* pristine p(2×2)-reconstructed Si(100) with buckled dimers, C atom (bonded to H, 2 C and Zr; one of 5 alike) of intact adsorbed ZrCp(NMe2)3, at a coverage of 0.85/nm²: PBEsol ΔSCF on r²SCAN+rVV10 geometries (remark: its lab check passed, but had no case like this; partly dissociated, with a bond stretched by over 18%; less sure, as electrons probably drifted into a level that the hole pulls down) core-level C 1s binding energy (from the vacuum level of the adsorbate-free surface, calibrated to one measured line) 290.28 eV
* hydroxylated monoclinic HfO2(-111), with 2.3 terminal OH and 2.3 bridging OH per nm², C atom (in C6H18HfN3O3; bonded to 3 H and N; one of 5 alike) of the adsorbed product of the step O-Hf(NMe2)3* + O3 → O-Hf(NMe2)2(NMeCH2-OOOH)* (earlier: Hf(NMe2)4 binds at O-H and loses NMe2 as HNMe2), coverage 0.76 per nm²: HSE06 ΔSCF on r²SCAN+rVV10 geometries (remark: its lab check passed, but had no case like this; the product may have lower forms) core-level C 1s binding energy (from the vacuum level of the adsorbate-free surface, calibrated to one measured line) 290.27 eV
* Ru(0001)-(2×2) with 0.25 ML of O in hcp sites, C atom (bonded to 2 H, N and C) of intact adsorbed BuNH2, at a coverage of 0.99/nm²: r²SCAN ΔSCF on r²SCAN+rVV10 geometries (remark: its lab check passed, but had no case like this) core-level C 1s binding energy (from the Fermi level, calibrated to one measured line) 285.61 eV
* H-terminated Si₀.₅Ge₀.₅(100)-(2×1) (one H per dimer atom), C atom (in C6H18HfN3; bonded to 3 H and N; one of 6 alike) of the adsorbed product of the step Si-H* + Hf(NMe2)4 → Si-Hf(NMe2)3* + HNMe2, at a coverage of 0.82/nm²: r²SCAN ΔSCF on r²SCAN+rVV10 geometries (remark: its lab check passed, but had no case like this; one random arrangement of the alloy; the product may have lower forms) core-level C 1s binding energy (from the vacuum level of the adsorbate-free surface, calibrated to one measured line) 290.81 eV
* amorphous Si₃N₄ slab terminated by NH₂ (4.3 nm⁻²) and NH (4.3 nm⁻²), C atom (bonded to H and 2 C; one of 4 alike) of intact adsorbed MgCp2, at a coverage of 0.86/nm²: PBEsol ΔSCF on r²SCAN+rVV10 geometries (remark: its lab check passed, but had no case like this; one small patch, and a learned potential made the glass; the surface is metastable, as it has a lower form; partly dissociated, with a bond stretched by over 18%) core-level C 1s binding energy (from the vacuum level of the adsorbate-free surface, calibrated to one measured line) 287.36 eV
* clean m-ZrO₂(-111), C atom (bonded to 3 H and C) of intact adsorbed EtOH, at a coverage of 0.75/nm²: HSE06 ΔSCF on r²SCAN+rVV10 geometries (remark: its lab check passed, but had no case like this) core-level C 1s binding energy (from the vacuum level of the adsorbate-free surface, calibrated to one measured line) 290.42 eV
* gaseous 1,4-di-tert-butyl-1,4-diazabutadiene (tBu-dad), C atom (bonded to 3 H and C; one of 6 alike), isolated gas-phase molecule: r²SCAN ΔSCF on r²SCAN+rVV10 geometries core-level C 1s binding energy (from the vacuum level, calibrated to one measured line) 290.19 eV, core-level C 1s binding-energy shift (relative to C bonded to 4 H in gaseous CH4) -0.65 eV, initial-state part of the C 1s shift (relative to C bonded to 4 H in gaseous CH4) 0.26 eV, final-state (screening) part of the C 1s shift (relative to C bonded to 4 H in gaseous CH4) -0.91 eV
* clean W(110), C atom (in C4H10AlO; bonded to H, O and 2 C) of reacted AlMe2(OiPr) (split into C4H10AlO (on W) and CH3 (on W)), at a coverage of 0.88/nm²: RPBE ΔSCF on r²SCAN+rVV10 geometries (remark: its lab check passed, but had no case like this; other products may be lower) core-level C 1s binding energy (from the Fermi level, calibrated to one measured line) 286.55 eV
* clean cubic TaN(100) in a distorted geometry, C atom (bonded to O and 2 C) of intact adsorbed hexafluoroacetylacetone (enol), at a coverage of 0.65/nm²: RPBE ΔSCF on r²SCAN+rVV10 geometries (remark: its lab check passed, but had no case like this; the thin slab distorts; the surface is metastable, as it has a lower form; the slab is probably too thin, so it may be 0.4 eV off) core-level C 1s binding energy (from the Fermi level, calibrated to one measured line) 286.37 eV
* hydroxylated α-Al2O3(0001), with 15.3 bridging OH per nm², C atom (in C2H6Al; bonded to 3 H and Al; one of 2 alike) of the adsorbed product of the step O-H* + AlMe3 → O-AlMe2* + CH4, coverage 0.73 per nm²: HSE06 ΔSCF on r²SCAN+rVV10 geometries (remark: its lab check passed, but had no case like this; the product may have lower forms) core-level C 1s binding energy (from the vacuum level of the adsorbate-free surface, calibrated to one measured line) 286.97 eV
* bare (100) face of TiN, C atom (bonded to 3 H and C) of intact adsorbed SiMe3(OEt), at a coverage of 0.86/nm²: r²SCAN ΔSCF on r²SCAN+rVV10 geometries (remark: its lab check passed, but had no case like this; the hole is probably overscreened in this small cell) core-level C 1s binding energy (from the Fermi level, calibrated to one measured line) 286.46 eV
* gaseous tris(isopropylcyclopentadienyl)lanthanum (La(iPrCp)3), C atom (bonded to H, 2 C and La; C-C 1.41 Å, C-La 2.83 Å; one of 6 alike), isolated molecule: PBEsol ΔSCF on r²SCAN+rVV10 geometries (remark: its lab check passed, but lacked some of these elements) core-level C 1s binding energy (from the vacuum level, calibrated to one measured line) 289.39 eV, core-level C 1s binding-energy shift (relative to C bonded to 4 H in gaseous CH4) -1.45 eV
* gaseous trimethoxy(phenyl)silane (SiPh(OMe)3), C atom (bonded to H and 2 C; C-C 1.39 Å; the higher in binding energy of 2 such), isolated gas-phase molecule: RPBE ΔSCF on r²SCAN+rVV10 geometries core-level C 1s binding energy (from the vacuum level, calibrated to one measured line) 290.08 eV, core-level C 1s binding-energy shift (relative to C bonded to 4 H in gaseous CH4) -0.76 eV
* clean Mo(110), C atom (in C2H6N; bonded to 3 H and N; one of 2 alike) of the adsorbed product of the step Ti(NMe2)4 → Ti(NMe2)3* + NMe2*, at a coverage of 0.89/nm²: r²SCAN ΔSCF on r²SCAN+rVV10 geometries (remark: its lab check passed, but had no case like this; the product may have lower forms) core-level C 1s binding energy (from the Fermi level, calibrated to one measured line) 285.49 eV
* InGaZnO₄ (amorphous, 6.9 surface OH per nm²), C atom (bonded to 3 H and C; one of 2 alike) of intact adsorbed iPrOH, at a coverage of 0.86/nm²: r²SCAN ΔSCF on r²SCAN+rVV10 geometries (remark: its lab check passed, but had no case like this; one small patch, and a learned potential made the glass; the surface is metastable, as it has a lower form) core-level C 1s binding energy (from the vacuum level of the adsorbate-free surface, calibrated to one measured line) 290.15 eV
* dried amorphous SiO2, with strained, exposed Si and 1.4 free OH per nm², C atom (in C5H5; bonded to H and 2 C; one of 4 alike) of reacted MgCp2 (split into C5H5Mg (on O) and C5H5 (on Si)), coverage 0.69 per nm²: PBEsol ΔSCF on r²SCAN+rVV10 geometries (remark: its lab check passed, but had no case like this; one small patch, and a learned potential made the glass; the surface is metastable, as it has a lower form; other products may be lower) core-level C 1s binding energy (from the vacuum level of the adsorbate-free surface, calibrated to one measured line) 290.12 eV